Simulation summary

When FeZr2Sc [Pnma, No. 62] is calculated with GGA-PBEsol, the formation energy is -0.12 eV per atom. We ran LDA on Si substituting for As (site 1 of 2) in Al5As3Sb2 [Cm, No. 8] (1/15 substitution) (remark: doubtful: it includes the strain energy of another functional's geometry) and found that its substitution energy E_sub is 1.74 eV. We ran GGA-PBEsol on the (11-20) facet of BaNa4As2 [R-3m, No. 166] (12.5 Å slab) and found that its surface energy per unit area is 0.46 J m-2. When the (10-10) facet of In6N3PAs2 [P31m, No. 157] (5.8 Å slab) is calculated with HSE (remark: doubtful: it includes the strain energy of another functional's geometry), the surface energy per unit area is 0.44 J m-2. When a neutral Ti antisite on the Ta site (site 1 of 3) in W2Ta5Ti5 [C2/m, No. 12] (pure-element reservoirs, 36-atom supercell) is calculated with HSE (remark: doubtful: it includes the strain energy of another functional's geometry), the defect formation enthalpy ΔHf is 0.29 eV. We ran mBEEF on PbMgBa6O2 [Fm-3m, No. 225] and found that its formation energy is -1.33 eV per atom. We ran GGA-PBEsol on the (001) surface of AgPbAsS3 [P21/c] (10.8 Å film) and found that its ionization potential is 5.42 eV. When Al substituting for Zn (next to 4 Au, 4 Ir and 6 Zn) in Zn3AuIr2 [P4/mmm, No. 123] (1/12 substitution) is calculated with optB86b-vdW (remark: doubtful: it includes the strain energy of another functional's geometry), the substitution energy E_sub is -1.26 eV. We ran PBEsol+DMFT on PdPt3Ge2 [Pmc21] and found that its calculated Eg is 0.00 eV. When In substituting for Mg (site 3 of 4) in Mg7NiO8 [P4/mmm] (1 in 28) is calculated with HSE (remark: doubtful: it includes the strain energy of another functional's geometry), the substitution energy E_sub is 5.51 eV. We ran MACE-MPA-0 (machine-learned potential) on TaCs3O4 [I-42m, No. 121] and found that its C44 is 7.31 GPa, its Poisson's ratio (Hill) is 0.384, its vL (polycrystal) is 2.654 km/s, its isotropic aggregate VS is 1.152 km/s and its Debye temperature from elastic wave velocities is 127.5 K. When a neutral Ag vacancy (16-fold site) in Ag5Ca [F-43m, No. 216] (24-atom cell, Ca-rich growth conditions) is calculated with HSE (remark: doubtful: it includes the strain energy of another functional's geometry), the defect formation enthalpy ΔHf is 0.66 eV. We ran r²SCAN on Pd substituting for Ca in cubic monocalcium silicate perovskite (25% Pd doping) (remark: doubtful: the cells may differ in a second way, such as a distortion that only some of them made, so their differences needn't come from the stated change) and found that its lattice parameter a is 3.585 Å, its average nearest-neighbor distance at the 12-coordinate dopant site is 2.569 Å and its per-atom volume change ΔV/V0 is 0.855 %. When HfTiTaPd [P4mm] is calculated with r²SCAN, the formation energy is -0.32 eV per atom. We ran r²SCAN on Ga2InP2Sb [Cm, No. 8] and found that its electron band mass is 0.10 m₀. When ScVAsPO8 [Cm] is calculated with r²SCAN, the ρ is 3.905 g cm⁻³, the average nearest-neighbour interatomic distance is 1.673 Å, the average nearest-neighbor distance around P (CN = 4) is 1.543 Å and the average nearest-neighbor distance around As (CN = 4) is 1.694 Å. We ran MACE-MPA-0 (machine-learned potential) on NiAl5 [P4/mmm] and found that its B0 is 100 GPa. When the (11-20) facet of Sn2Ag3Ni3 [R-3m, No. 166] (8.7 Å slab) is calculated with GGA-PBEsol, the surface energy per unit area is 1.11 J m-2. When TmAl2 [Fd-3m] is calculated with HSE, the largest atomic spin magnetic moment is 1.625 μ_B. We ran PBEsol+SOC on the (11-20) facet of CuNi2Co [R-3m, No. 166] (4.9 Å slab) and found that its magnetization M is 0.77 Bohr magnetons per atom. We ran GGA-PBEsol on a neutral native Hf interstitial in NiNbHfSi2 [C2/m, No. 12] (pure-element reservoirs, 30-atom supercell) and found that its defect formation enthalpy ΔHf is 4.85 eV. We ran LDA on Co5Ir3 [I4/mmm, No. 139] and found that its DOS within ~0.4 eV of EF is 1.551 states/eV per atom, its spin polarization near EF is -11.74 % and its largest atomic spin magnetic moment is 1.615 μ_B. We ran optPBE-vdW on Sn substituting for Te in stannite ZnCu2SiTe4 (1/16 substitution) (remark: doubtful: it includes the strain energy of another functional's geometry) and found that its substitution energy E_sub is 1.37 eV. We ran HSEsol on the (10-11) facet of Pd2Cr2C [R-3m, No. 166] (4.8 Å slab) and found that its calculated Eg is 0.00 eV.